At the r2SCAN level, orthorhombic LuCoC2 [Amm2] shows a volume of 11.3 Å³/atom.

At the r2SCAN+U linear response, Monte Carlo level, monoclinic Fe2O3 [C2/c] (transition: Curie) shows a Curie temperature by linear response of 756 K. Experimentally, Fe2O3 (γ) has a Curie temperature of 863 K.

At the a learned potential, harmonic, on a structure that the potential relaxed and DFT didn't level, NaZnPO4 [Cmcm] shows a lowest optical phonon at Γ (negative if imaginary) by a learned potential of 76 cm⁻¹, a highest phonon at Γ without the LO shift by a learned potential of 1087 cm⁻¹, a lowest phonon among the waves that double the cell (negative if imaginary) by a learned potential of 37 cm⁻¹, a most imaginary phonon (negative, or 0 if there is none) by a learned potential of 0 cm⁻¹, a top of the phonon spectrum by a learned potential of 1166 cm⁻¹ and a mean phonon frequency by a learned potential of 448 cm⁻¹.

At the PBE level, monoclinic MnCl2 [C2/m] shows a largest atomic moment of 4.32 μB, a magnetisation of 0.00 T and a lead of parallel spins over the best other order of -55 meV per magnetic atom.

According to HSE06, monoclinic RbCuCl4 [C2/c] has a computed band gap of 1.85 eV.

According to r2SCAN, orthorhombic Ti3Co4Ge3 [Imm2] (NSP calculation) has a volume of 13.5 Å³/atom.

According to r2SCAN, tetragonal Co4Be3Si [I4/mmm] has a shear modulus of 159 GPa and a Young's modulus of 387 GPa.

According to r2SCAN, orthorhombic Li2BaSi [Pmmn] has a net magnetic moment of 0.00 μB/atom.